DFT results

[r2SCAN meta-GGA] VAl5 (P6_322) (remark: metallic, and in good metals electrons carry most of the heat): Pugh ratio (K/G) = 1.42, compressional wave velocity = 7.70 km s⁻¹, shear wave velocity = 4.64 km s⁻¹, mean acoustic wave velocity = 5.13 km s⁻¹, ΘD = 618 K, κph,min = 1.5 W m⁻¹ K⁻¹
[r2SCAN meta-GGA] Hf3Zr3ZnSb2 (P-62m): ρλ product along the least favorable axis = 78.8 ×10⁻¹⁶ Ω m²
[r2SCAN+U] NaV3O7 (C2): effective density of states for holes at T = 300 K = 1.8e+20 cm⁻³, energy separation to the next valence band of the same spin = 0.01 eV, energy distance to the opposite-spin VBM = 2.08 eV
[r2SCAN meta-GGA] LaMgAl3 (I-4m2): N(EF) = 0.38 per eV per atom
[r2SCAN meta-GGA] SmPaGe2O8 (I-4m2): ΔHf = -2.88 eV/atom
[r2SCAN+rVV10] MnAlTe4 (P2/m): N(EF) = 0.41 per eV per atom
[r2SCAN meta-GGA] CuInHfS3 (Cmcm): EFG Vzz (Cu) = 0.34 ×10²¹ V/m², EFG asymmetry parameter η at the Cu site = 0.80, unsigned quadrupole coupling constant (QCC) of Cu = 1.78 MHz, highest Cu NQR frequency = 0.984 MHz, EFG Vzz (In) = -2.28 ×10²¹ V/m², EFG asymmetry parameter η at the In site = 0.23
[HSE06 hybrid DFT] NaSr2NpTe4 (P2/m): theoretical minimum direct band gap = 1.55 eV
[r2SCAN+U] Mg2MnHfO6 (R3): Mn-site μ_spin magnitude (incl. SOC) = 2.64 Bohr magnetons, net spin moment with SOC = 3.00 μB per formula unit
[r2SCAN+rVV10 shifted to the HSE06 gap] C20H24N2O10 (P-1): threshold energy for direct absorption of 1 per micrometer = 3.55 eV, theoretical onset–gap separation (E_onset − E_gap) = 0.47 eV, threshold energy for direct absorption of 10 per micrometer = 3.55 eV, absorption coefficient at 589 nm from direct transitions = 0.00 per μm, maximum theoretical PV efficiency for a 0.5-micrometer-thick absorber (direct absorption only) = 0.9 %
[r2SCAN meta-GGA] YIrGa2 (Cmcm): Ir–Ga nearest-neighbor distance = 2.59 Å, Y–Ir nearest-neighbor distance = 2.90 Å
[r2SCAN meta-GGA] SrCoIrB2 (I-4m2): ρλ product along the least favorable axis = 67.8 ×10⁻¹⁶ Ω m²